DFT results

Compound  Symmetry  System  Functional  Remark  Result
YScAlN3  P3m1  +2% uniaxial strain along [0001]  DFT (PBEsol)  without LO-TO splitting  highest phonon wavenumber at q = 0 (without LO–TO splitting) 651 cm-1
In2Ga5N7  No. 160  -  r2SCAN meta-GGA  -  enthalpy of formation -0.42 eV atom⁻¹
ordered LaSe0.75S0.25  No. 221  -  DFT (PBEsol)  -  intrinsic resistivity at 300 K 17.3 μΩ-cm
HfNiC  P-62m  -  r2SCAN meta-GGA  -  mass density 12.41 g/cc; avg. NN distance rNN 2.282 Å; unit-cell parameter a 5.928 Å; c lattice constant 3.287 Å; mean distance d_avg of the 11 nearest atoms from the Hf site 2.548 Å
MgZnPtO4  Imma  -  SevenNet-l3i5 (machine-learned potential)  -  shear modulus (VRH average) 53.32 GPa; polycrystalline Young's modulus (Hill) 142.1 GPa; Voigt-Reuss-Hill Poisson ratio ν_VRH 0.332; polycrystalline longitudinal sound velocity 5.425 km s⁻¹; transverse elastic wave velocity in the polycrystal 2.718 km s⁻¹; Debye temperature from elastic wave velocities 402.6 K
ordered Hg0.5Zn0.5Se  No. 156  -  DFT (PBEsol)  -  lowest zone-center optical phonon frequency (negative if imaginary) 18.97 cm-1
TiRu2RhAl2  No. 65  -  DFT (PBEsol)  -  B0 222 GPa
Sc3Bi2  R-3m  -  r²SCAN-L  -  theoretical band gap 0.00 eV
Mo8Al3B  No. 89  -  MS1  -  D(E) averaged from about 0.4 eV below to about 0.4 eV above EF 0.661 states/eV per atom
Hf4AgSnN2  No. 187  -  r²SCAN+rVV10  -  enthalpy of formation -1.07 eV atom⁻¹
Ca2CoZnO2Se2  P3m1  -  DFT-LDA  not the ground state  magnetization M 0.34 Bohr magnetons per atom
CoPtCu10  C2/m  at 3 GPa  r2SCAN meta-GGA  -  magnetization M 0.15 Bohr magnetons per atom
Rh3PtAl4  No. 123  -  DFT (PBEsol)  -  enthalpy of formation -1.04 eV atom⁻¹
KPd2P2  I4/mmm  -  DFT (PBEsol)  -  lowest zone-center optical phonon frequency (negative if imaginary) 77.07 cm-1
CsKLi2S2  No. 99  -  DFT (PBEsol)  without LO-TO splitting  highest phonon wavenumber at q = 0 (without LO–TO splitting) 398 cm-1
Hg3NCl3  No. 6  -  HISS+SOC  -  me* 0.30 m₀
La4S2TeSeH4  No. 12  (010) biaxial strain, ε = -0.75%  DFT (PBEsol)  -  atomic volume 18.6 Å3/atom
SnHg2ZnTe4  No. 115  -  r2SCAN meta-GGA  -  enthalpy of formation -0.19 eV atom⁻¹
NiY2GeO6  R-3  -  DFT (PBEsol)  without LO-TO splitting  highest phonon wavenumber at q = 0 (without LO–TO splitting) 688 cm-1
Ta2MoIr  No. 123  constrained to the Ta2MoCo lattice  PET-OMat-S (machine-learned potential)  without LO-TO splitting  highest phonon wavenumber at q = 0 (without LO–TO splitting) 255 cm-1
LiBeAs  No. 129  (100) biaxial strain, ε = +3%  PET-OMat-S (machine-learned potential)  -  strain energy 11.03 meV/atom; avg. in-plane stress (+ = tension) 3.667 GPa
Mg2HfZr3In6  No. 107  -  PET-OMAD-S (machine-learned potential)  -  atomic volume 21.4 Å3/atom
ZrTiGe  No. 189  -  r²SCAN+rVV10  -  D(E) averaged from about 0.2 eV below to about 0.2 eV above EF 0.567 states/eV per atom
ordered Mg0.75Zn0.25O  No. 221  at a pressure of 15 GPa  HSE06 hybrid DFT  -  theoretical smallest valence-to-conduction band gap at the same k-point 6.018 eV